Crystal & System & Theory & Remark & Reaction energy E_rxn, non-interacting separate adsorbates [eV] \\
\hline
reaction NH3* → NH2* + H* on Ru(0001) precovered with 1.3 dmbd per nm² & 1.59 nm² cell, dmbd: 2,3-dimethylbutadiene & r2SCAN+rVV10//rev-vdW-DF2 & not checked against measurements & -0.26 \\